Na₃InCl₆ (P3̄1c), holes | HSE06 + SOC (remark: The holes are so heavy that they may hop rather than move in bands, which the calculation assumes) | highest power factor over relaxation time (600 K): 8.6 ×10¹⁰ W/(m K² s) | highest power factor over relaxation time (900 K): 8.8 ×10¹⁰ W/(m K² s)
ZrCuSiP (P4/nmm), electrons | HSE06 + SOC | highest power factor over relaxation time (600 K): 2.5 ×10¹⁰ W/(m K² s)
magnesium pyrovanadate (C2/c), holes | HSE06 + SOC (remark: The holes are so heavy that they may hop rather than move in bands, which the calculation assumes) | highest power factor over relaxation time (600 K): 12 ×10¹⁰ W/(m K² s) | highest power factor over relaxation time (900 K): 13 ×10¹⁰ W/(m K² s)
Rb2NiF6 (Fm-3m), holes | HSE06 + SOC (remark: The holes are so heavy that they may hop rather than move in bands, which the calculation assumes) | highest power factor over relaxation time (300 K): 9.4 ×10¹⁰ W/(m K² s) | highest power factor over relaxation time (600 K): 7.1 ×10¹⁰ W/(m K² s) | highest power factor over relaxation time (900 K): 6.4 ×10¹⁰ W/(m K² s)
CaCuTeF (P4/nmm), electrons | HSE06 + SOC | highest power factor over relaxation time (with a coefficient of at least 100 microvolt per K, 300 K): 18 ×10¹⁰ W/(m K² s)
quartz-type aluminium arsenate, holes | r2SCAN + SOC (remark: The holes are so heavy that they may hop rather than move in bands, which the calculation assumes) | highest power factor over relaxation time (300 K): 12 ×10¹⁰ W/(m K² s) | highest power factor over relaxation time (900 K): 15 ×10¹⁰ W/(m K² s)
MgZn4Se5 (P3m1), electrons | r2SCAN + SOC | highest power factor over relaxation time (300 K): 1.5 ×10¹⁰ W/(m K² s) | highest power factor over relaxation time (600 K): 3.5 ×10¹⁰ W/(m K² s)
ScZn₃P₃ (P6₃/mmc), holes | r2SCAN + SOC (remark: The undoped crystal's own electrons and holes change the coefficient by 10 μV/K or more up to 10¹⁹ per cm³ at 600 K and up to 10²⁰ at 900 K, and the second set's often at heavier doping and lower temperature too. Those values hang on the gap, and on giving electrons and holes the same relaxation time. r2SCAN usually makes a gap too narrow) | highest power factor over relaxation time (300 K): 5.6 ×10¹⁰ W/(m K² s) | highest power factor over relaxation time (600 K): 16 ×10¹⁰ W/(m K² s)
AgMgAlF₆ (P3̄1c), electrons | HSE06 + SOC | highest power factor over relaxation time (900 K): 16 ×10¹⁰ W/(m K² s)
ordered Bi₂Te₁.₅S₁.₅ (R3m), holes | r2SCAN + SOC (remark: The undoped crystal's own electrons and holes change the coefficient by 10 μV/K or more up to 10¹⁹ per cm³ at 300 K, up to 10²⁰ at 600 K and up to 10²⁰ at 900 K, and the second set's often at heavier doping and lower temperature too. Those values, of which some even have their sign reversed, hang on the gap, and on giving electrons and holes the same relaxation time. r2SCAN usually makes a gap too narrow. HSE06 gives these bands a gap of 0.03 eV) | highest power factor over relaxation time (with a coefficient of at least 100 microvolt per K, 600 K): 7.9 ×10¹⁰ W/(m K² s)
Ag2In2SiSe6 (Cc), holes | HSE06 + SOC | highest power factor over relaxation time (900 K): 29 ×10¹⁰ W/(m K² s)
MgS (P63mc), holes | HSE06 + SOC | highest power factor over relaxation time (300 K): 11 ×10¹⁰ W/(m K² s) | highest power factor over relaxation time (600 K): 33 ×10¹⁰ W/(m K² s)
orthorhombic BiBO, electrons | r2SCAN + SOC | highest power factor over relaxation time (300 K): 5.9 ×10¹⁰ W/(m K² s) | highest power factor over relaxation time (600 K): 11 ×10¹⁰ W/(m K² s) | highest power factor over relaxation time (900 K): 15 ×10¹⁰ W/(m K² s)
BaBiAlS4 (P21/m), electrons | HSE06 + SOC | highest power factor over relaxation time (900 K): 19 ×10¹⁰ W/(m K² s)
YCo₃O₆ (C2/m), holes | HSE06 + SOC | highest power factor over relaxation time (300 K): 26 ×10¹⁰ W/(m K² s) | highest power factor over relaxation time (600 K): 40 ×10¹⁰ W/(m K² s) | highest power factor over relaxation time (900 K): 42 ×10¹⁰ W/(m K² s)
Bi₃InS₆ (R3m), electrons | HSE06 + SOC | highest power factor over relaxation time (300 K): 2.8 ×10¹⁰ W/(m K² s) | highest power factor over relaxation time (600 K): 5.5 ×10¹⁰ W/(m K² s) | highest power factor over relaxation time (900 K): 8.5 ×10¹⁰ W/(m K² s)
Y₂Mo₄O₁₅ (P2₁/c), holes | HSE06 + SOC (remark: The holes are so heavy that they may hop rather than move in bands, which the calculation assumes) | highest power factor over relaxation time (600 K): 6.0 ×10¹⁰ W/(m K² s) | highest power factor over relaxation time (900 K): 6.1 ×10¹⁰ W/(m K² s)
Y4Hf3O12 (P-1), holes | r2SCAN + SOC (remark: The holes are so heavy that they may hop rather than move in bands, which the calculation assumes) | highest power factor over relaxation time (300 K): 7.1 ×10¹⁰ W/(m K² s) | highest power factor over relaxation time (600 K): 8.7 ×10¹⁰ W/(m K² s)
tritin tetroxide (P4₂/mbc), electrons | HSE06 + SOC | highest power factor over relaxation time (with a coefficient of at least 100 microvolt per K, 600 K): 16 ×10¹⁰ W/(m K² s)
CsPdCl₃ (Ibam), holes | r2SCAN + SOC (remark: The undoped crystal's own electrons and holes change the coefficient by 10 μV/K or more up to 10¹⁸ per cm³ at 900 K, and the second set's often at heavier doping and lower temperature too. Those values hang on the gap, and on giving electrons and holes the same relaxation time. r2SCAN usually makes a gap too narrow. HSE06 gives these bands a gap of 3.05 eV; The holes are so heavy that they may hop rather than move in bands, which the calculation assumes) | highest power factor over relaxation time (300 K): 2.6 ×10¹⁰ W/(m K² s) | highest power factor over relaxation time (600 K): 2.7 ×10¹⁰ W/(m K² s) | highest power factor over relaxation time (900 K): 2.9 ×10¹⁰ W/(m K² s)
C₂H₂BrN₃Zn (P2₁/c), holes | HSE06 + SOC (remark: The holes are so heavy that they may hop rather than move in bands, which the calculation assumes) | highest power factor over relaxation time (300 K): 4.9 ×10¹⁰ W/(m K² s) | highest power factor over relaxation time (600 K): 4.3 ×10¹⁰ W/(m K² s) | highest power factor over relaxation time (900 K): 3.8 ×10¹⁰ W/(m K² s)
BiInS₂ (C2/c), electrons | r2SCAN + SOC (remark: The undoped crystal's own electrons and holes change the coefficient by 10 μV/K or more up to 10²¹ per cm³ at 300 K, up to 10²¹ at 600 K and up to 10²¹ at 900 K, and the second set's often at heavier doping and lower temperature too. Those values hang on the overlap, and on giving electrons and holes the same relaxation time. r2SCAN can close a real gap. HSE06 gives these bands no gap) | highest power factor over relaxation time (600 K): 0.25 ×10¹⁰ W/(m K² s)
CaIn₂P₂ (P6₃/mmc), electrons | HSE06 + SOC | highest power factor over relaxation time (with a coefficient of at least 100 microvolt per K, 300 K): 6.7 ×10¹⁰ W/(m K² s)
CsAuCl4 (C2/c), holes | r2SCAN + SOC | highest power factor over relaxation time (600 K): 18 ×10¹⁰ W/(m K² s)